At the r2SCAN level, magnesite (magnesium carbonate) (space group R-3c, no. 167) shows a net spin moment of 0.00 Bohr magnetons per atom.